Simulation summary

* rock-salt lead(II) telluride: HSE06+SOC intrinsic conductivity normalised by the relaxation time τ at 300 K 0.046 ×10¹⁸ per Ω m s, intrinsic conductivity normalised by the relaxation time τ at 600 K 0.92 ×10¹⁸ per Ω m s, intrinsic conductivity normalised by the relaxation time τ at 900 K 3.7 ×10¹⁸ per Ω m s